At the GGA-PBEsol level, Tl2SnCd2Te4 (C2/m) (remark: doubtful) shows a static dielectric constant κ of 48.3.